Simulation summary

formula, method, remark, result
"one Li atom on suspended single-layer 1T-PtS2 with a closest-spaced pair of V_S, one per face", HSE06+rVV10 on r2SCAN+rVV10 geometries, not checked against measurements; the empty opening is metastable, through-sheet diffusion barrier from where the atom lands 1.60 eV
single indium adatom on suspended monolayer WSe2 (1H polytype) without defects, rev-vdW-DF2 on r2SCAN+rVV10 geometries, not checked against measurements, through-sheet diffusion barrier from where the atom lands 5.52 eV
lone potassium adatom on suspended monolayer 1H-MoTe2 with one oxygen dopant replacing an Te atom of the upper face, rev-vdW-DF2 on r2SCAN+rVV10 geometries, not checked against measurements, "ΔE‡ for downward passage through the sheet, relative to the landing site on the upper face 5.21 eV; through-sheet diffusion barrier from below, starting at the landing site 4.55 eV"
lone Rh atom on a substrate-free pristine 1T-HfS2 single layer, RPBE on r2SCAN+rVV10 geometries, not checked against measurements, through-sheet diffusion barrier from where the atom lands 2.41 eV
lone indium adatom on suspended monolayer 1H-MoS2 with one oxygen dopant replacing an S atom of the upper face, rev-vdW-DF2 on r2SCAN+rVV10 geometries, not checked against measurements, "ΔE‡ for downward passage through the sheet, relative to the landing site on the upper face 7.01 eV; through-sheet diffusion barrier from below, starting at the landing site 6.62 eV"
"In adatom on a free-standing 1H-MoSe2 monolayer with two neighbouring V_Se2 column vacancies, top and bottom Se missing in each", HSE06+rVV10 on r2SCAN+rVV10 geometries, not checked against measurements; leaving the opening costs more, through-sheet diffusion barrier from where the atom lands 0.36 eV
"Ag adatom on monolayer 1H-MoS2 (free-standing, one S vacancy in the upper face) under 2% biaxial tension", HSE06+rVV10 on r2SCAN+rVV10 geometries, not checked against measurements, "ΔE‡ for downward passage through the sheet, relative to the landing site on the upper face 4.66 eV; through-sheet diffusion barrier from below, starting at the landing site 3.32 eV"
lone potassium adatom on suspended monolayer 1H-MoS2 with one oxygen dopant replacing an S atom of the upper face, HSE06+rVV10 on r2SCAN+rVV10 geometries, not checked against measurements, "ΔE‡ for downward passage through the sheet, relative to the landing site on the upper face 9.70 eV; through-sheet diffusion barrier from below, starting at the landing site 9.26 eV"
single Al atom on free-standing ML 1H-TaS2 with one empty S column, RPBE on rev-vdW-DF2 geometries, not checked against measurements, through-sheet diffusion barrier from where the atom lands 1.90 eV
"one Rh adatom on free-standing monolayer 1H-MoS2 with two S vacancies, one per face at the closest possible separation, under 2% biaxial tensile strain", rev-vdW-DF2 on r2SCAN+rVV10 geometries, not checked against measurements; leaving the opening costs more, through-sheet diffusion barrier from where the atom lands 1.44 eV
one Li atom on free-standing pristine hexagonal bilayer SiO2, rev-vdW-DF2 on r2SCAN+rVV10 geometries, not checked against measurements, through-sheet diffusion barrier from where the atom lands 0.64 eV
"one Re atom on free-standing monolayer 1H-WSe2 with two Se vacancies, one in each face and as close as they can be", HSE06+rVV10 on r2SCAN+rVV10 geometries, not checked against measurements; leaving the opening costs more, through-sheet diffusion barrier from where the atom lands 1.13 eV; trans-sheet penetration energy barrier measured from the deepest adsorption or binding site 1.30 eV
single Zr atom on free-standing ML 1H-MoS2 with one empty S column, RPBE on r2SCAN+rVV10 geometries, not checked against measurements, through-sheet diffusion barrier from where the atom lands 4.29 eV
Fe adatom on a free-standing 1H-WS2 monolayer containing a single top-layer S vacancy, r2SCAN+rVV10, not checked against measurements, "ΔE‡ for downward passage through the sheet, relative to the landing site on the upper face 4.18 eV; through-sheet diffusion barrier from below, starting at the landing site 2.41 eV"
one lead atom on free-standing graphene with a double vacancy whose 4 edge atoms are replaced by nitrogen, r2SCAN+rVV10, not checked against measurements, through-sheet diffusion barrier from where the atom lands 4.99 eV
lone Rh atom on a substrate-free pristine 1T-TiS2 single layer, RPBE on r2SCAN+rVV10 geometries, not checked against measurements, through-sheet diffusion barrier from where the atom lands 1.68 eV
"single Co adatom on suspended graphene with a tetravacancy made by removing one C atom and its three neighbours, each of its 6 edge atoms terminated by one H", RPBE on r2SCAN+rVV10 geometries, not checked against measurements; leaving the opening costs more, through-sheet diffusion barrier from where the atom lands 0.83 eV
"one niobium atom on an unsupported, defect-free hexagonal bilayer of SiO2", RPBE on r2SCAN+rVV10 geometries, not checked against measurements, through-sheet diffusion barrier from where the atom lands 1.18 eV; trans-sheet penetration energy barrier measured from the deepest adsorption or binding site 1.85 eV
one W atom adsorbed on suspended graphene with an SW(55-77) defect, RPBE on r2SCAN+rVV10 geometries, not checked against measurements, through-sheet diffusion barrier from where the atom lands 3.06 eV
"Na adatom on a free-standing 1H-MoS2 monolayer with two neighbouring V_S2 column vacancies, top and bottom S missing in each", HSE06+rVV10 on r2SCAN+rVV10 geometries, not checked against measurements, through-sheet diffusion barrier from where the atom lands 3.53 eV
one Y atom on a substrate-free 1T-PtS2 single layer with an isolated S vacancy in the upper atomic plane of S, RPBE on r2SCAN+rVV10 geometries, "not checked against measurements; a trap on the path costs more to leave; from below, a trap on the path costs more to leave", "ΔE‡ for downward passage through the sheet, relative to the landing site on the upper face 1.28 eV; through-sheet diffusion barrier from below, starting at the landing site 0.93 eV"
one Ir atom on free-standing graphene with a divacancy whose 4 rim atoms are replaced by O, r2SCAN+rVV10, not checked against measurements; a trap on the path costs more to leave, through-sheet diffusion barrier from where the atom lands 0.87 eV
Pt on free-standing pristine 1L 1H-MoS2 under +4% biaxial strain (tensile), RPBE on r2SCAN+rVV10 geometries, not checked against measurements; assumes that the spin changes freely, through-sheet diffusion barrier from where the atom lands 2.41 eV
one Mo atom on a substrate-free 1T-HfSe2 single layer with an isolated Se vacancy in the upper atomic plane of Se, r2SCAN+rVV10, not checked against measurements, "ΔE‡ for downward passage through the sheet, relative to the landing site on the upper face 1.59 eV; through-sheet diffusion barrier from below, starting at the landing site 1.80 eV"
"one Al atom on suspended single-layer 1T-HfS2 with a closest-spaced pair of V_S, one per face", r2SCAN+rVV10, not checked against measurements, through-sheet diffusion barrier from where the atom lands 0.88 eV
one V atom on free-standing monolayer 1H-MoS2 with two neighbouring empty S columns, r2SCAN+rVV10, not checked against measurements; a trap on the path costs more to leave; assumes that the spin changes freely; leaving the opening costs more, through-sheet diffusion barrier from where the atom lands 1.38 eV
single Co atom on free-standing ML 1H-MoSe2 with one empty Se column, RPBE on r2SCAN+rVV10 geometries, not checked against measurements; assumes that the spin changes freely; leaving the opening costs more, through-sheet diffusion barrier from where the atom lands 1.11 eV
Mg adatom on a free-standing 1H-MoTe2 monolayer containing a single top-layer Te vacancy, RPBE on r2SCAN+rVV10 geometries, not checked against measurements; assumes that the spin changes freely, "ΔE‡ for downward passage through the sheet, relative to the landing site on the upper face 2.96 eV; through-sheet diffusion barrier from below, starting at the landing site 1.36 eV"
single Fe atom on free-standing pristine h-BN monolayer, rev-vdW-DF2 on r2SCAN+rVV10 geometries, not checked against measurements; assumes that the spin changes freely, through-sheet diffusion barrier from where the atom lands 4.62 eV
"Cr adatom on free-standing 1H-MoSe2 monolayer with a MoSe_6 vacancy, one Mo removed with all six nearest Se", r2SCAN+rVV10, not checked against measurements; the empty opening is metastable; a trap on the path costs more to leave; assumes that the spin changes freely; leaving the opening costs more, through-sheet diffusion barrier from where the atom lands 0.10 eV
lone Cr atom on a substrate-free pristine 1T-SnS2 single layer, HSE06+rVV10 on r2SCAN+rVV10 geometries, not checked against measurements; assumes that the spin changes freely, through-sheet diffusion barrier from where the atom lands 2.82 eV
"lone rhenium adatom on suspended monolayer graphene with a subnanometre pore of one missing C6 ring, its 6 rim atoms replaced by oxygen", HSE06+rVV10 on r2SCAN+rVV10 geometries, not checked against measurements, through-sheet diffusion barrier from where the atom lands 0.57 eV